{"formula": "a free-standing (111) film of 6 cation layers cut from monoclinic (P21/c) Hf0.5Zr0.5O2", "case": "Hf and Zr in alternate planes, bare, doped with 2 Gd for Hf and 1 O vacancy per 49 Å² cell, dopants in the second cation layer", "xc": "r2SCAN+rVV10", "remark": "this method missed its lab check", "segregation energy from the film's middle (negative if favorable) [eV per Gd]": -0.631}
{"formula": "a free-standing (110) film of 6 cation layers cut from rutile (P42/mnm) TiO2", "case": "2×1 cell, bare, doped with 2 Gd for Ti and 1 O vacancy per 38 Å² cell, dopants in the second cation layer", "xc": "one-shot HSE06 on r2SCAN+rVV10 orbitals and geometries", "remark": "the same calculation in r2SCAN+rVV10 missed its lab check", "segregation energy from the film's middle (negative if favorable) [eV per Gd]": -0.282}